When the (001) surface plane of Co3Se4 (C2/m, monoclinic) (film thickness 15.8 Å) is calculated with rSCAN, the density of states within about 0.2 eV of the Fermi level is 0.527 states/eV per atom, the spin polarisation near the Fermi level is -3.09 % and the largest spin moment on one atom is 1.399 μB.
When a two-dimensional crystal of ordered HfSe0.25S1.75 is calculated with DFT-HSE06 (remark: doubtful: it includes the strain energy of another functional's geometry), the energy of mixing from HfS2 and HfSe2 as such sheets is 0.444 meV/atom.
We ran DFT-r2SCAN on O replacing C (O_C) (next to 6 Ta) in HfTaAlC (P-3m1, trigonal) (substitution level 1/8) (remark: doubtful) and found that its substitution energy is -0.62 eV.
When CdHgZnTe3 (Cm) is calculated with MACE-MPA-0 (machine-learned potential), the lowest optical phonon at the zone centre (negative if imaginary) is 31.06 cm⁻¹.
We ran DFT-HSE06 on the (110) surface plane of zinc-blende CdO (film thickness 7.3 Å) and found that its electron affinity is 4.85 eV.
We ran PBE+D3(BJ) on a neutral Te antisite on the Se site (Te_Se) (site 3 of 3) in WMoSe3Te (P3m1, trigonal) (24-site supercell) and found that its mean outward shift of the defect site's first shell of neighbours is 0.047 Å and its largest shift of a host atom is 0.049 Å.
When the (001) surface of CrSi (P213) (9.2 Å film) is calculated with DFT-PBE (remark: doubtful), the density of states within about 0.2 eV of the Fermi level is 0.807 states/eV per atom, the spin polarisation near the Fermi level is 14.32 % and the largest spin moment on one atom is 1.763 μB.
We ran DFT-PBE on TaVNb2O10 (P1) and found that its mean distance from V to its 6 nearest neighbours is 1.939 Å.
We ran DFT-PBE on ordered Hf0.75Zr0.25O2 (I-42m, tetragonal) and found that its static dielectric constant is 139.6.
We ran LDA (VWN) on the (001) surface plane of cubic ScN (film thickness 11.3 Å) (remark: doubtful: it includes the strain energy of another functional's geometry) and found that its surface energy is 1.55 J/m2.
When the (001) surface plane of rock-salt MgS (film thickness 15.7 Å) is calculated with DFT-PBE, the ionization energy is 5.50 eV.
When a neutral Mo antisite on the Se site (Mo_Se) (next to 2 Mo and 1 Ti) in TiMo3S4Se4 (Pmm2, orthorhombic) (24-site supercell) is calculated with r2SCAN+rVV10, the mean outward shift of the defect site's first shell of neighbours is 0.015 Å and the largest shift of a host atom is 0.126 Å.